Computed values

Q: What does HSE06 give for Ba3GaO4F (I4/mcm)?
A: The mass per unit volume is 6.127 g cm⁻³, the mean nearest-neighbor separation is 2.242 Å, the lattice parameter along the a axis is 7.225 Å, the c-axis length is 11.73 Å and the mean distance d_avg of the 4 nearest atoms from the Ga site is 1.869 Å.

Q: What does HSE06 give for Sc3AlSe3S3 (R3)?
A: The mass per unit volume is 3.795 g cm⁻³, the mean nearest-neighbor separation is 2.540 Å, the lattice parameter along the a axis is 6.505 Å, the c-axis length is 17.73 Å and the mean distance d_avg of the 6 nearest atoms from the Al site is 2.521 Å.

Q: What does HSE06 give for Sr2ZrO2Se2 (I4/mmm)?
A: The mass per unit volume is 5.275 g cm⁻³, the mean nearest-neighbor separation is 2.522 Å, the lattice parameter along the a axis is 4.233 Å, the c-axis length is 16.04 Å and the avg. 1NN shell distance (Se site) is 2.707 Å.

Task: estimate the PBEsol result for the Zr-Ta-V compound ZrTaV4 (I2_12_12_1).
Answer: mass per unit volume 8.633 g cm⁻³, mean nearest-neighbor separation 2.620 Å, lattice parameter along the a axis 7.142 Å, b lattice parameter 7.147 Å and c-axis length 14.35 Å

Task: estimate the r2SCAN result for Fe2Ni9Si (P4/mmm).
Answer: mass per unit volume 8.628 g cm⁻³, mean nearest-neighbor separation 2.464 Å, lattice parameter along the a axis 3.501 Å, c-axis length 10.49 Å and mean distance d_avg of the 12 nearest atoms from the Si site 2.460 Å

Q: What does r2SCAN give for Li3AsSe4 (P-43m)?
A: The mass per unit volume is 3.586 g cm⁻³, the mean nearest-neighbor separation is 2.416 Å, the lattice parameter along the a axis is 5.755 Å and the mean distance d_avg of the 4 nearest atoms from the Li site is 2.548 Å.

Q: What does rVV10 give for As2TeSeBr2 (P1)?
A: The mass per unit volume is 4.921 g cm⁻³, the mean nearest-neighbor separation is 2.663 Å, the lattice parameter along the a axis is 7.433 Å, the b lattice parameter is 7.530 Å and the c-axis length is 7.953 Å.

Task: estimate the PBEsol result for the Fe-Au-Cu compound FeAu3Cu (C2/c).
Answer: mass per unit volume 15.74 g cm⁻³, mean nearest-neighbor separation 2.668 Å, lattice parameter along the a axis 4.571 Å, b lattice parameter 14.50 Å, c-axis length 4.570 Å and conventional unit-cell parameter β 98.34 °

Task: estimate the r2SCAN+D3(BJ) result for PbH3BrClF (Pnma) (P = 2 GPa).
Answer: mass per unit volume 4.739 g cm⁻³, mean nearest-neighbor separation 1.919 Å, shortest bond length from H to its first coordination sphere 1.730 Å, distance from H to its farthest first-shell neighbor 1.735 Å and volume change -17.91 %

Q: What does HSE06+D3 give for SiH4 (I-43m)?
A: The mass per unit volume is 0.754 g cm⁻³, the mean nearest-neighbor separation is 1.481 Å and the mean distance d_avg of the 4 nearest atoms from the Si site is 1.481 Å.

Task: estimate the r2SCAN result for VO2 (vanadium dioxide) (C2/m).
Answer: mass per unit volume 4.484 g cm⁻³, mean nearest-neighbor separation 1.871 Å, lattice parameter along the a axis 13.92 Å, b lattice parameter 2.830 Å, c-axis length 4.698 Å and conventional unit-cell parameter β 95.46 °
In experiments on VO2 (P21/c), the density is 4.65 g/cm³ (specific gravity).

Task: estimate the HSE06 result for RbMgP (P4/nmm).
Answer: mass per unit volume 2.907 g cm⁻³, mean nearest-neighbor separation 2.921 Å, lattice parameter along the a axis 4.489 Å, c-axis length 7.980 Å and mean distance d_avg of the 4 nearest atoms from the P site 2.637 Å

Task: estimate the HSE06 result for Ba2Cu2Te2Se (C2/m).
Answer: mass per unit volume 5.236 g cm⁻³, mean nearest-neighbor separation 2.701 Å, lattice parameter along the a axis 14.72 Å, b lattice parameter 4.589 Å, c-axis length 7.076 Å and conventional unit-cell parameter β 102.4 °

Q: What does r2SCAN give for In2PAs (P-6m2)?
A: The mass per unit volume is 6.277 g cm⁻³ and the mean nearest-neighbor separation is 2.796 Å.

Task: estimate the rev-vdW-DF2 result for HfTaPt2S8 (hafnium tantalum platinum sulfide) (P2/m).
Answer: mass per unit volume 6.954 g cm⁻³, mean nearest-neighbor separation 2.443 Å, lattice parameter along the a axis 8.079 Å, b lattice parameter 3.560 Å, c-axis length 8.359 Å and conventional unit-cell parameter β 92.18 °

Task: estimate the r2SCAN result for the Nb-Rh compound NbRh (Pmma).
Answer: mass per unit volume 10.39 g cm⁻³, mean nearest-neighbor separation 2.755 Å, lattice parameter along the a axis 13.68 Å, b lattice parameter 2.843 Å, c-axis length 4.826 Å and mean distance d_avg of the 12 nearest atoms from the Nb site 2.811 Å

Task: estimate the r2SCAN result for MgMnO3 (Cmcm) (remark: not the ground state).
Answer: mass per unit volume 3.128 g cm⁻³, mean nearest-neighbor separation 1.806 Å, lattice parameter along the a axis 5.290 Å, b lattice parameter 9.727 Å, c-axis length 5.250 Å and avg. 1NN shell distance (Mn site) 1.681 Å

Q: What does PBEsol give for the La-Pd compound LaPd (Pnma)?
A: The mass per unit volume is 8.327 g cm⁻³, the mean nearest-neighbor separation is 2.981 Å, the b lattice parameter is 4.648 Å, the c-axis length is 5.724 Å and the mean distance d_avg of the 7 nearest atoms from the La site is 3.079 Å.

Q: What does r2SCAN give for Tl2SnI6 (thallium tin iodide) (Fm-3m)?
A: The mass per unit volume is 5.736 g cm⁻³, the mean nearest-neighbor separation is 3.124 Å, the lattice parameter along the a axis is 11.43 Å and the avg. 1NN shell distance (I site) is 2.862 Å.

Q: What does r2SCAN give for the Co-Ag-Cu compound CoAg2Cu3 (P3m1)?
A: The mass per unit volume is 9.491 g cm⁻³, the mean nearest-neighbor separation is 2.572 Å, the lattice parameter along the a axis is 2.674 Å, the c-axis length is 13.14 Å and the mean distance d_avg of the 12 nearest atoms from the Co site is 2.663 Å.

Task: estimate the r2SCAN result for Cu2HgSnSSe3 (Amm2).
Answer: mass per unit volume 6.187 g cm⁻³, mean nearest-neighbor separation 2.396 Å, lattice parameter along the a axis 8.323 Å, b lattice parameter 8.127 Å and c-axis length 11.35 Å

Task: estimate the r2SCAN+rVV10 result for Sn3WSe8 (tin tungsten selenide) (R-3m).
Answer: mass per unit volume 6.245 g cm⁻³, mean nearest-neighbor separation 2.622 Å, lattice parameter along the a axis 7.645 Å, c-axis length 18.46 Å and mean distance d_avg of the 6 nearest atoms from the Sn site 2.735 Å

Task: estimate the r2SCAN result for Al5PAs4 (R-3m).
Answer: mass per unit volume 4.359 g cm⁻³, mean nearest-neighbor separation 2.593 Å, lattice parameter along the a axis 3.676 Å, c-axis length 45.47 Å and mean distance d_avg of the 6 nearest atoms from the Al site 2.608 Å

Q: What does r2SCAN give for InCr4NiSe8 (indium chromium nickel selenide) (F-43m) (+1.5% [001] uniaxial strain)?
A: The mass per unit volume is 5.630 g cm⁻³, the mean nearest-neighbor separation is 2.504 Å, the shortest bond length from In to its first coordination sphere is 2.561 Å, the distance from In to its farthest first-shell neighbor is 2.561 Å and the average strain perpendicular to the loading direction is -0.589 %.

Task: estimate the PBEsol result for LaMnIrP2 (lanthanum manganese iridium phosphide) (F222).
Answer: mass per unit volume 8.999 g cm⁻³, mean nearest-neighbor separation 2.408 Å, lattice parameter along the a axis 5.573 Å, b lattice parameter 10.66 Å, c-axis length 16.69 Å and mean distance d_avg of the 4 nearest atoms from the Ir site 2.340 Å

Task: estimate the HSE06 result for RbK2Cu3Sb2 (rubidium potassium copper antimonide) (R-3m).
Answer: mass per unit volume 4.148 g cm⁻³, mean nearest-neighbor separation 2.962 Å, lattice parameter along the a axis 6.134 Å, c-axis length 22.03 Å and mean distance d_avg of the 3 nearest atoms from the Sb site 2.531 Å

Task: estimate the r2SCAN result for the Co-Cu compound CoCu (Pm-3m) (P = 10 GPa).
Answer: mass per unit volume 9.573 g cm⁻³, mean nearest-neighbor separation 2.399 Å and shortest Cu nearest-neighbor distance 2.399 Å

Q: What does r2SCAN give for InAl4As4Sb (I-4m2)?
A: The mass per unit volume is 4.250 g cm⁻³, the mean nearest-neighbor separation is 2.510 Å, the lattice parameter along the a axis is 4.144 Å, the c-axis length is 29.32 Å and the mean distance d_avg of the 4 nearest atoms from the In site is 2.621 Å.

Task: estimate the r2SCAN result for MnB2GeO6 (R-3) (spins alternating (0001) planes).
Answer: mass per unit volume 4.444 g cm⁻³ and mean nearest-neighbor separation 1.511 Å

Task: estimate the r2SCAN result for MgZnMo2P4 (magnesium zinc molybdenum phosphide) (P-3m1).
Answer: mass per unit volume 5.290 g cm⁻³, mean nearest-neighbor separation 2.494 Å, lattice parameter along the a axis 3.435 Å, c-axis length 12.46 Å and mean distance d_avg of the 6 nearest atoms from the P site 2.523 Å

Task: estimate the r2SCAN+D3(BJ) result for P (phosphorus) (P4_2/mnm).
Answer: mass per unit volume 2.811 g cm⁻³, mean nearest-neighbor separation 2.048 Å, lattice parameter along the a axis 3.513 Å and avg. 1NN shell distance (P site) 2.048 Å
When P (yellow (white) phosphorus, I-43m) is measured, the density is 1.82 g/cm³ (293 K).

Task: estimate the PBEsol result for H4PbPCl3 (R3).
Answer: mass per unit volume 3.236 g cm⁻³, mean nearest-neighbor separation 1.920 Å, lattice parameter along the a axis 7.821 Å, c-axis length 10.13 Å and mean distance d_avg of the 4 nearest atoms from the P site 1.424 Å